{"formula": "Nb6MgPd3", "sg": "Amm2", "xc": "r²SCAN", "elastic Debye temperature [K]": 323.1}